Within r2SCAN+rVV10, the coincidence interface of Ir(111) with N-terminated wurtzite AlN(000-1) (matched at 4:3 surface cells, rotated by 30°, AlN strained by 1% and 1%) (remark: not checked against measurements; an idealized interface) is found to have a work of separation for cohesive failure in the Ir, leaving its interfacial layer bonded to the other side of 5.78 J/m². Within CCSD(T)//ωB97X-D3(BJ), dissociative electron attachment to gas-phase GeHCl$_2$ yielding GeHCl⁻ + Cl (remark: not checked against measurements) is found to have an E$_{th}$ (thermochemical, 0 K) of 1.24 eV. Within optB88-vdW//r2SCAN+rVV10, the reaction C2H3O2* → C2H3O* + O* at a full inhibitor layer of acetic acid (bound by AcOH → C2H3O2* + ½ H2; 7.6 per nm²) on Ru (0001), bare (1.57 nm² cell) (remark: r2SCAN+rVV10 missed its lab check on layers' densities and losses; other bonds change too; the products may lie far above their lowest places) is found to have an E$_{rxn}$, adsorbed final state of 2.04 eV. gaseous SiH3(OH) (name: silanol) was studied in ωB97M-V//ωB97X-D3(BJ), where its energy of the optimised cation relative to the vertically ionised molecule equals -0.50 eV. Within DFT (r2SCAN), C on the O site next to C on the O site in HfZrO$_4$ (HZO) in No. 7 (polar orthorhombic phase, Hf and Zr in alternate (001) planes, charge -2, at a 4-fold site of O and a 3-fold site of O, C1 symmetry, local vibrational mode: the highest of 2, mainly a stretch of C-C) (remark: its lab check passed, but had no case like this) is found to have a harmonic isotopic shift Δν of the doubly labelled ¹³C₂ defect relative to the ¹²C₂ defect of -38.9 cm-1. Ge-doped polar orthorhombic ZrO$_2$ (Pca2₁) with Ge on 6.25% of cation sites ((001) film at -3% biaxial strain, one quasi-random Zr30Ge2O64 cell, uniform polarization reversal with the polar and spacer layers swapping roles) was studied in r2SCAN+rVV10, where its mean anion displacement relative to the cations equals 0.547 angstrom and its anion effective charge Z$_{eff}$ averaged over its displacement equals -2.04 e. Within r2SCAN+rVV10, a substrate-free HfO$_2$ film with a thickness of 12 cation layers, cut parallel to the (011) plane of the polar Pca21 crystal (polar axis c, with 3 H2O taken up on each face and 1 × (H⁺ taken off on the positive face and H⁺ added on the negative face) per 37 Å² cell) (remark: not checked against measurements; some molecules are loosely bound and turn easily; sensitive to the arrangement of H; the k-mesh can miss a band edge) is found to have a bulk-based EA of the positively polarized surface of 1.61 eV and a bulk-referenced electron affinity (negative polarization face) of 1.52 eV. Within RPBE//rev-vdW-DF2, the reaction Ir(CH3CH(CH2)CH3)(CO)3* → Ir(CH3C(CH2)CH3)(CO)3* + H* on Al/Ir-terminated IrAl(110) (remark: this method puts whole depositions too far uphill) is found to have a reaction energy E$_{rxn}$, non-interacting separate adsorbates of -0.01 eV.